DFT results

* gaseous BH(PH3), name: hydrido(phosphine)boron: ωB97M-V//ωB97X-D3(BJ) (remark: not checked against measurements) vertical ionization energy 7.27 eV, ionization energy (adiabatic) 6.99 eV, EA (vertical) 0.06 eV, AEA 0.40 eV, vertical detachment energy (VDE) of the anion 0.64 eV
* titanium aluminide [P4/mmm, No. 123], glide on (111) with slip vector 1/2[1-10]: r2SCAN meta-GGA modulus of the Burgers vector for this slip 2.812 angstrom
* amorphous SiO₂ with 4.1 OH/nm², reaction [C6H4N3]* + HfCp(NMe2)3 → NMe2* + [C6H4N3]Hf(C5H5)(NMe2)2 (HfCp(NMe2)3 = (cyclopentadienyl)tris(dimethylamido)hafnium) at a full inhibitor layer of benzotriazole (bound by benzotriazole + OH* → C6H4N3* + H2O; 2.1 per nm²), less one molecule per cell,, 1.45 nm² cell: r2SCAN+rVV10 (remark: an unconfirmed saddle; one patch of a glass that a learned potential made; the reference layer relaxed to a lower form; the slab has a lower form) shorter reacting Hf-N distance at the transition state 2.66 angstrom, longer of the two reacting Hf-N distances at the TS 3.16 angstrom, shorter reacting N-Si distance at the transition state 1.83 angstrom, longer of the two reacting N-Si distances at the TS 2.50 angstrom
* one Mg atom on free-standing monolayer h-BN with a 21.8° tilt boundary of pentagons and heptagons, with B-B bonds: r2SCAN+rVV10 (remark: not checked against measurements) energy barrier for penetration through the sheet from above, measured from the landing site 4.59 eV, E_b(bottom→top) through the sheet, referenced to the landing site 4.53 eV
* gas-phase silylation TiCpCl3 + Si2H6 → Ti(SiH3)CpCl2 + SiH3Cl: ωB97X-D3(BJ) entropy of activation at 298 K with respect to the free reactants (singlet channel, 1 bar standard state) -199.4 J/(mol K), ZPE contribution to ΔH‡ relative to the separated reactants on the singlet surface 7.5 kJ mol⁻¹
* dissociation step *CHCHCHCCH → *CHCHCCH + *CH on the Al-terminated (001) facet of theta-phase CuAl₂: r2SCAN+rVV10//rev-vdW-DF2 (remark: the same calculation in rev-vdW-DF2 missed its lab check) energy barrier for the surface reaction from the adsorbed initial state 1.36 eV
* In-Zn-O in the amorphous phase (In:Zn at. ratio 1:3), O atom (bonded to 1 In and 3 Zn; 3.89 Å from the defect) at an O vacancy (charge 0; the missing O was bonded to 1 In and 3 Zn; nearest metals Zn at 1.4 Å, Zn at 1.8 Å, In at 2.0 Å, Zn at 2.5 Å and Zn at 3.1 Å): r2SCAN meta-GGA (remark: not checked against measurements; a learned potential made the glass; the structure isn't a minimum in HSE06; with the core hole its sign may differ) O 1s binding energy shift in the initial-state approximation, relative to the O mean in the pristine film 0.03 eV, initial-state O 1s core-level shift (CLS) from the same atom's binding energy in the pristine structure -0.11 eV
* gas-phase dissociative electron attachment e⁻ + Ti(vinyl)4 → Ti(vinyl)3 + C2H3⁻: r2SCAN-D4//ωB97X-D3(BJ) (remark: not checked against measurements) thermochemical threshold E_th(0 K) 2.09 eV
* bare TiN(100) surface, tricarbonyl(trimethylenemethane)ruthenium adsorbed on a full inhibitor layer of benzotriazole (bound by benzotriazole → C6H4N3* + ½ H2; 5.0 per nm²), 1.78 nm² cell, gas at 10 Pa: transition-state theory on r2SCAN+rVV10 (remark: not checked against measurements; with estimated vibrations) log10(θ) at adsorption-desorption equilibrium for the intact molecule, 250 °C, reactions ignored -10.7
* Mn solute at the (10-13)[1-210] STGB in hcp Ru, substituting for Ru, 4.5 solute atoms per nm²: r2SCAN meta-GGA closest Mn-Ru approach 2.49 angstrom, shortest manganese-manganese distance 2.70 angstrom, QTAIM (Bader) atomic charge of the Mn solute 0.66 e, expansion normal to the boundary relative to the clean boundary -0.03 angstrom, Mn impurity moment 3.32 μB
* amorphous HfO2 on amorphous InGaZnO4, model's 7 O atoms bonded to two In, one Ga and one Zn in the amorphous InGaZnO4 in a stack: PBEsol on HSE06 geometries (remark: atoms' shifts narrowly missed their lab check; one small model of the interface) average O 1s binding-energy shift in the initial-state approximation, referenced to the mean of the oxygen atoms inside the amorphous InGaZnO₄ -0.02 eV, minimum O 1s binding-energy shift in the initial-state approximation, referenced to the mean line inside the amorphous InGaZnO₄ layer -0.39 eV, maximum O 1s binding-energy shift in the initial-state approximation, referenced to the mean in the amorphous InGaZnO₄ interior 0.50 eV
* reaction Sc(acac)3(g) + 6 Al(CH3)3(g) → Al3Sc(s) + 3 Al(acac)(CH3)2(g) + 4 CH3CCH(g) + 10 H2(g), acac: acetylacetonate: ωB97M-V with measured sublimation enthalpies and rev-vdW-DF2's formation energy of the solid (remark: this method missed its lab check) heat of reaction at 298 K (ΔH) 8.86 eV